Calculated properties

At the PBE+D3 level, Sb2Se2Te in R-3m (on the lattice of Ga2Se2Te) shows a density of states within about 0.2 eV of the Fermi level of 0.203 states/eV per atom.